First-principles data

intermetallic Mg<sub>2</sub>AgZn<sub>3</sub> (space group R-3m) was studied in r2SCAN meta-GGA, where its unit-cell edge length a equals 5.139 Å, its length of lattice vector c equals 13.10 Å, its mass density equals 5.860 g cm⁻³, its avg. NN distance r<sub>NN</sub> equals 2.731 Å and its mean bond length at the Zn site for 6-fold coordination equals 2.593 Å.

Within DFT (PBEsol), Sr<sub>2</sub>Li<sub>2</sub>CoO<sub>2</sub>S<sub>2</sub> (space group I4/mmm) (-0.75% uniaxial strain along [001]) is found to have a unit-cell edge length a of 3.819 Å, a length of lattice vector c of 18.92 Å, a mass density of 4.141 g cm⁻³, an avg. NN distance r<sub>NN</sub> of 2.276 Å, a minimum first-shell coordination distance d<sub>min</sub> of O of 1.910 Å and a maximum first-shell bond length around oxygen of 1.910 Å.

Within HSE06 hybrid DFT, SrCu2O2 (space group I41/amd) is found to have a unit-cell edge length a of 5.499 Å, a length of lattice vector c of 9.790 Å, a mass density of 5.536 g cm⁻³, an avg. NN distance r<sub>NN</sub> of 1.962 Å and a mean bond length at the Sr site for 6-fold coordination of 2.649 Å. Experiment gives it a = 5.48 Å (single crystal, X-ray diffraction) and a density of 5.51 g/cm³ (single crystal, direct density measurement).

Within DFT (PBEsol), hexagonal Lu<sub>2</sub>O<sub>3</sub> is found to have a unit-cell edge length a of 3.555 Å, a length of lattice vector c of 5.712 Å, a mass density of 10.57 g cm⁻³, an avg. NN distance r<sub>NN</sub> of 2.210 Å and a mean bond length at the Lu site for 7-fold coordination of 2.310 Å. When Lu2O3 (cubic, Ia-3) is measured, the density is 9.423 g/cm³ (theoretical density).

Within r2SCAN meta-GGA, LaCoH6 (space group R-3m) is found to have a unit-cell edge length a of 4.535 Å, a length of lattice vector c of 11.36 Å, a mass density of 5.020 g cm⁻³, an avg. NN distance r<sub>NN</sub> of 1.640 Å, a minimum first-shell coordination distance d<sub>min</sub> of H of 1.516 Å and a maximum first-shell bond length around hydrogen of 1.516 Å.

Within HSE06 hybrid DFT, Cu2SnSiO6 (space group Pmm2) (remark: not the ground state) is found to have a unit-cell edge length a of 2.963 Å, a length of lattice vector c of 5.076 Å, a mass density of 4.644 g cm⁻³, an avg. NN distance r<sub>NN</sub> of 1.817 Å, a minimum first-shell coordination distance d<sub>min</sub> of Si of 1.623 Å and a maximum first-shell bond length around silicon of 1.682 Å.

Within r2SCAN meta-GGA, Li<sub>3</sub>NbO<sub>4</sub> (lithium niobium oxide) (space group I4/mmm) (at 6 GPa) is found to have a unit-cell edge length a of 4.070 Å, a length of lattice vector c of 8.166 Å, a mass density of 4.363 g cm⁻³, an avg. NN distance r<sub>NN</sub> of 1.988 Å, a minimum first-shell coordination distance d<sub>min</sub> of O of 1.907 Å and a maximum first-shell bond length around oxygen of 2.177 Å.

CaAuSb (calcium gold antimonide) (space group P6<sub>3</sub>mc) (-2.4% uniaxial strain along [1-100]) was studied in r2SCAN meta-GGA, where its unit-cell edge length a equals 4.581 Å, its length of lattice vector c equals 8.107 Å, its mass density equals 7.949 g cm⁻³, its avg. NN distance r<sub>NN</sub> equals 2.847 Å, its minimum first-shell coordination distance d<sub>min</sub> of Au equals 2.700 Å and its average transverse strain equals 0.943 %.

Within HSE06 hybrid DFT, low cristobalite (SiO<sub>2</sub>) (+1% biaxial strain in the (110) plane) is found to have a unit-cell edge length a of 5.094 Å, a length of lattice vector c of 7.154 Å, a mass density of 2.150 g cm⁻³, an avg. NN distance r<sub>NN</sub> of 1.609 Å, a minimum first-shell coordination distance d<sub>min</sub> of Si of 1.609 Å and a maximum first-shell bond length around silicon of 1.609 Å. In the lab, unstrained SiO2 (cristobalite, P41212) shows a density of 2.26 g/cm³ (X-ray density, phase in fly ash sintered at 1200 C, X-ray diffraction). In the lab, unstrained SiO2 (low-cristobalite, P41212) shows a = 4.97, c = 6.94 Å.

Within r2SCAN meta-GGA, SrOs2O6 (space group P-31m) (+1.5% biaxial strain in the (0001) plane) is found to have a unit-cell edge length a of 5.384 Å, a length of lattice vector c of 5.022 Å, a mass density of 7.428 g cm⁻³, an avg. NN distance r<sub>NN</sub> of 2.021 Å, a minimum first-shell coordination distance d<sub>min</sub> of Os of 1.954 Å and a maximum first-shell bond length around osmium of 1.954 Å.

intermetallic Mg<sub>3</sub>ZnCd (space group Imm2) was studied in r2SCAN meta-GGA, where its unit-cell edge length a equals 4.613 Å, its unit-cell parameter b equals 7.948 Å, its length of lattice vector c equals 5.669 Å, its mass density equals 4.006 g cm⁻³, its avg. NN distance r<sub>NN</sub> equals 2.736 Å and its minimum first-shell coordination distance d<sub>min</sub> of Mg equals 2.704 Å.

Within HSE06 hybrid DFT, AgGa<sub>3</sub>As<sub>2</sub>Se<sub>2</sub> (space group P-4m2) (+1.2% biaxial strain in the (110) plane) is found to have a unit-cell edge length a of 4.006 Å, a length of lattice vector c of 12.14 Å, a mass density of 5.326 g cm⁻³, an avg. NN distance r<sub>NN</sub> of 2.488 Å, a minimum first-shell coordination distance d<sub>min</sub> of Se of 2.461 Å and a maximum first-shell bond length around selenium of 2.680 Å.

Within r2SCAN meta-GGA, intermetallic Zr<sub>2</sub>AuZn (space group P4/mmm) is found to have a unit-cell edge length a of 3.131 Å, a length of lattice vector c of 7.748 Å, a mass density of 9.721 g cm⁻³ and an avg. NN distance r<sub>NN</sub> of 2.922 Å.

Within r2SCAN meta-GGA, Mg2Ni4AsP3 (space group Amm2) is found to have a unit-cell edge length a of 5.631 Å, a unit-cell parameter b of 5.354 Å, a length of lattice vector c of 9.084 Å, a mass density of 5.472 g cm⁻³, an avg. NN distance r<sub>NN</sub> of 2.357 Å and a minimum first-shell coordination distance d<sub>min</sub> of As of 2.317 Å.

intermetallic MgSc<sub>2</sub>In (space group Fm-3m) was studied in r2SCAN meta-GGA, where its unit-cell edge length a equals 7.096 Å, its mass density equals 4.258 g cm⁻³ and its avg. NN distance r<sub>NN</sub> equals 3.073 Å.

ZrMoSn2S8 (space group C2/m) was studied in r2SCAN meta-GGA, where its unit-cell edge length a equals 12.62 Å, its unit-cell parameter b equals 7.417 Å, its length of lattice vector c equals 7.135 Å, its mass density equals 4.043 g cm⁻³, its avg. NN distance r<sub>NN</sub> equals 2.491 Å and its angle between the a and c axes of the conventional cell equals 123.1 °.

Sc4Ga3Si5 (space group Cm) was studied in r2SCAN meta-GGA, where its unit-cell edge length a equals 7.775 Å, its unit-cell parameter b equals 7.574 Å, its length of lattice vector c equals 7.311 Å, its mass density equals 4.227 g cm⁻³, its avg. NN distance r<sub>NN</sub> equals 2.621 Å and its angle between the a and c axes of the conventional cell equals 105.0 °.

Within r2SCAN meta-GGA, SrCN<sub>2</sub> (space group C2/m) is found to have a unit-cell edge length a of 6.885 Å, a unit-cell parameter b of 3.975 Å, a length of lattice vector c of 5.539 Å, a mass density of 3.072 g cm⁻³, an avg. NN distance r<sub>NN</sub> of 1.582 Å and a mean bond length at the Sr site for 6-fold coordination of 2.632 Å.

Within r2SCAN meta-GGA, K<sub>2</sub>NaTlI<sub>4</sub> (potassium sodium thallium iodide) (space group P2/m) is found to have a unit-cell edge length a of 8.486 Å, a unit-cell parameter b of 4.898 Å, a length of lattice vector c of 8.554 Å, a mass density of 4.023 g cm⁻³, an avg. NN distance r<sub>NN</sub> of 3.413 Å and an angle between the a and c axes of the conventional cell of 109.3 °.

Ru<sub>2</sub>AlP (ruthenium aluminum phosphide) (space group P4/mmm) was studied in r2SCAN meta-GGA, where its unit-cell edge length a equals 2.925 Å, its length of lattice vector c equals 5.953 Å, its mass density equals 8.481 g cm⁻³ and its avg. NN distance r<sub>NN</sub> equals 2.523 Å.

HfAu4Zn (space group P-1) was studied in r2SCAN meta-GGA, where its unit-cell edge length a equals 3.531 Å, its unit-cell parameter b equals 4.998 Å, its length of lattice vector c equals 6.727 Å, its mass density equals 16.35 g cm⁻³, its avg. NN distance r<sub>NN</sub> equals 2.778 Å and its mean bond length at the Hf site for 10-fold coordination equals 2.874 Å.

Within HSE06 hybrid DFT, KBa2SbO (space group P4/mmm) is found to have a unit-cell edge length a of 5.396 Å, a length of lattice vector c of 5.272 Å, a mass density of 4.884 g cm⁻³ and an avg. NN distance r<sub>NN</sub> of 2.888 Å.

Ga<sub>3</sub>AlN<sub>4</sub> (gallium aluminum nitride) (space group Amm2) (-1.5% uniaxial strain along [001]) was studied in r2SCAN meta-GGA, where its unit-cell edge length a equals 3.180 Å, its unit-cell parameter b equals 6.361 Å, its length of lattice vector c equals 8.801 Å, its mass density equals 5.451 g cm⁻³, its avg. NN distance r<sub>NN</sub> equals 1.915 Å and its minimum first-shell coordination distance d<sub>min</sub> of Al equals 1.891 Å.

Within r2SCAN meta-GGA, face-centered cubic Ir (-0.8% biaxial strain in the (111) plane) is found to have a unit-cell edge length a of 3.831 Å, a mass density of 22.72 g cm⁻³, an avg. NN distance r<sub>NN</sub> of 2.697 Å, a minimum first-shell coordination distance d<sub>min</sub> of Ir of 2.697 Å, a maximum first-shell bond length around iridium of 2.720 Å and an out-of-plane strain ε<sub>⊥</sub> for the (111) orientation of 0.450 %. When unstrained Ir (Fm-3m) is measured, a = 3.83 Å. When unstrained Ir (fcc, Fm-3m) is measured, the density is 22420 kg/m³, or 22.42 g/cm³ (290 K).

ScAl<sub>5</sub>N<sub>6</sub> (scandium aluminum nitride) (space group P-4m2) (+1.6% biaxial strain in the (110) plane) was studied in r2SCAN meta-GGA, where its unit-cell edge length a equals 3.139 Å, its length of lattice vector c equals 13.62 Å, its mass density equals 3.267 g cm⁻³, its avg. NN distance r<sub>NN</sub> equals 1.925 Å, its minimum first-shell coordination distance d<sub>min</sub> of Al equals 1.910 Å and its maximum first-shell bond length around aluminum equals 1.913 Å.

Within HSE06 hybrid DFT, Sc<sub>2</sub>S<sub>2</sub>Se (space group Immm) is found to have a unit-cell edge length a of 3.757 Å, a unit-cell parameter b of 5.103 Å, a length of lattice vector c of 11.89 Å, a mass density of 3.393 g cm⁻³ and an avg. NN distance r<sub>NN</sub> of 2.584 Å.

InGa<sub>6</sub>As<sub>4</sub>Sb<sub>3</sub> (space group Cm) was studied in r2SCAN meta-GGA, where its unit-cell edge length a equals 13.93 Å, its unit-cell parameter b equals 4.190 Å, its length of lattice vector c equals 12.55 Å, its mass density equals 5.458 g cm⁻³, its avg. NN distance r<sub>NN</sub> equals 2.512 Å and its angle between the a and c axes of the conventional cell equals 95.56 °.

Within r2SCAN meta-GGA, 3C-SiC (+1.5% biaxial strain in the (111) plane) is found to have a unit-cell edge length a of 4.396 Å, a mass density of 3.135 g cm⁻³, an avg. NN distance r<sub>NN</sub> of 1.889 Å, a minimum first-shell coordination distance d<sub>min</sub> of Si of 1.889 Å, a maximum first-shell bond length around silicon of 1.909 Å and an out-of-plane strain ε<sub>⊥</sub> for the (111) orientation of -0.269 %. When unstrained SiC (3C, F-43m) is measured, a = 4.36 Å (300 K). When unstrained SiC (cubic, F-43m) is measured, the density is 3.2 g/cm³ (298 K).

Within r2SCAN meta-GGA, intermetallic MgMn<sub>4</sub>Sn (space group F-43m) is found to have a unit-cell edge length a of 6.803 Å, a mass density of 7.654 g cm⁻³, an avg. NN distance r<sub>NN</sub> of 2.541 Å and a mean bond length at the Mn site for 6-fold coordination of 2.405 Å.

TaPd<sub>3</sub>Si<sub>2</sub> (tantalum palladium silicide) (space group P4/mmm) was studied in r2SCAN meta-GGA, where its unit-cell edge length a equals 2.961 Å, its length of lattice vector c equals 9.985 Å, its mass density equals 10.55 g cm⁻³, its avg. NN distance r<sub>NN</sub> equals 2.595 Å and its mean bond length at the Pd site for 13-fold coordination equals 2.792 Å.

MgAg<sub>2</sub>GeSe<sub>4</sub> (space group I-4) was studied in HSE06 hybrid DFT, where its unit-cell edge length a equals 6.043 Å, its length of lattice vector c equals 11.42 Å, its mass density equals 5.004 g cm⁻³, its avg. NN distance r<sub>NN</sub> equals 2.474 Å, its minimum first-shell coordination distance d<sub>min</sub> of Se equals 2.374 Å and its maximum first-shell bond length around selenium equals 2.702 Å.

Ga<sub>2</sub>AlN<sub>2</sub>P (space group Imm2) was studied in DFT (PBEsol), where its unit-cell edge length a equals 3.385 Å, its unit-cell parameter b equals 10.14 Å, its length of lattice vector c equals 4.782 Å, its mass density equals 4.560 g cm⁻³, its avg. NN distance r<sub>NN</sub> equals 1.991 Å and its minimum first-shell coordination distance d<sub>min</sub> of P equals 2.284 Å.